DFT results

Ag3MnCr8S16 (space group R3m) by HSE => calculated electronic band gap 0.00 eV
SnMgAcH (space group P4/nmm) by HSE => calculated electronic band gap 0.00 eV
HfCuKSeS2 (space group Cmcm) by HSE => calculated electronic band gap 1.31 eV
PdRhP (space group F-43m) by HSE => calculated electronic band gap 0.00 eV
RbHS2O7 (space group P2_1/c) by r²SCAN => calculated electronic band gap 6.25 eV
Ag2KCl3 (space group Cmcm) by r2SCAN+rVV10 => calculated electronic band gap 2.25 eV
Pt8Mo (space group I4/mmm) by r²SCAN => calculated electronic band gap 0.00 eV
Al3Hf4 (space group P6/mmm) by r²SCAN => calculated electronic band gap 0.00 eV
AuPdAg2Cl6 (space group P1) by r2SCAN+rVV10 => calculated electronic band gap 0.50 eV
K2Zn(H2P2O7)2·2H2O (space group P-1) by HSE => calculated electronic band gap 7.13 eV
Ag2HgSnS4 (space group I-42m) by HSE => calculated electronic band gap 0.95 eV; vs experiment: Ag2HgSnS4 (orthorhombic): band gap = 1.45 eV (77 K)
TiZrEuSrO6 (space group F-43m) by HSE => calculated electronic band gap 1.49 eV